[DFT (LDA)] Pb1 Si3 Sn4 (R3m): volume per atom = 28 A^3/atom